When gallium arsenide (ε_[111] = -1.5%, uniaxial) is calculated with GFN1-xTB (tight binding), the energy relative to the unstrained cell is 1.366 meV/atom and the uniaxial stress, positive in tension is -1.263 GPa.

When Pt₃Cd₃SnSb (Pm, #6) (+2% biaxial strain parallel to (100)) is calculated with PBE, the energy relative to the unstrained cell is 4.415 meV/atom and the mean in-plane stress, positive in tension is 1.775 GPa.

We ran PBEsol on PtNiGa₂ (P4/mmm, #123) (+2.4% biaxial strain in (001), no Poisson relaxation) (remark: doubtful) and found that its energy relative to the unstrained cell is 15.03 meV/atom.

We ran rSCAN on C₃Si (P-4m2, #115) (+1% biaxial strain parallel to (001)) and found that its energy relative to the unstrained cell is 3.034 meV/atom and its mean in-plane stress, positive in tension is 6.143 GPa.

We ran PBE+D3(BJ) on ZrPtS₄ (P2/m, #10) (ε_[010] = -3%, uniaxial) and found that its energy relative to the unstrained cell is 8.656 meV/atom and its uniaxial stress, positive in tension is -4.653 GPa.

We ran PET-MAD-S 1.6 (machine-learned potential) on a sheet of WSSe (+0.8% biaxial strain in its plane) and found that its energy relative to the unstrained cell is 2.038 meV/atom and its mean in-plane stress, positive in tension is 1.325 N/m.

When Li3Zr2Ir3B (R3m) (-2.25% uniaxial strain along [0001], other dimensions held) is calculated with PET-OMAD-S (machine-learned potential), the energy relative to the unstrained cell is 5.062 meV/atom and the uniaxial stress, positive in tension is -5.423 GPa.

When Na₂PO₈Cl (P3, #143) (uniaxially strained by +3% along [0001], zero transverse strain) is calculated with RPBE (remark: doubtful: it relaxed to a cell whose proportions differ from the given one's by over 8%), the energy relative to the unstrained cell is 2.022 meV/atom and the uniaxial stress, positive in tension is 0.898 GPa.

When rhombohedral indium monoselenide (uniaxially strained by +1.6% along [11-20], zero transverse strain) is calculated with LDA (remark: doubtful: it includes the strain energy of another functional's geometry), the energy relative to the unstrained cell is 4.658 meV/atom.

We ran PBE on cubic potassium hexafluorosilicate (ε_[001] = +0.8%, uniaxial) and found that its energy relative to the unstrained cell is -0.007 meV/atom and its uniaxial stress, positive in tension is 0.189 GPa.

We ran PBE on a sheet of SnP2S6 (+1% biaxial strain in its plane) and found that its energy relative to the unstrained cell is 0.854 meV/atom and its mean in-plane stress, positive in tension is 0.471 N/m.

We ran PBE on rock-salt SnTe (Fm-3m) (+3% biaxial strain in the (001) plane, other dimensions held) and found that its energy relative to the unstrained cell is 20.16 meV/atom and its mean in-plane stress, positive in tension is 2.989 GPa.

We ran PET-OMAD-S (machine-learned potential) on CdZnSi₂O₆ (R3, #146) (ε_[1-100] = +1.5%, uniaxial) and found that its energy relative to the unstrained cell is 1.871 meV/atom and its uniaxial stress, positive in tension is 4.118 GPa.

When Mo₄MnFeB₄ (P4/m, #83) (+3% biaxial strain in (001), no Poisson relaxation) is calculated with SevenNet-0 (machine-learned potential), the energy relative to the unstrained cell is 36.00 meV/atom and the mean in-plane stress, positive in tension is 17.39 GPa.

When zincblende magnesium sulfide (ε_[111] = +0.75%, uniaxial) is calculated with SevenNet-0+D3(BJ) (machine-learned potential), the energy relative to the unstrained cell is 0.312 meV/atom and the uniaxial stress, positive in tension is 0.607 GPa.

We ran PET-OMAD-S (machine-learned potential) on an ultrathin sheet of CrMoO₆ (ε_biax = +1% in plane) and found that its energy relative to the unstrained cell is 0.866 meV/atom and its mean in-plane stress, positive in tension is 0.783 N/m.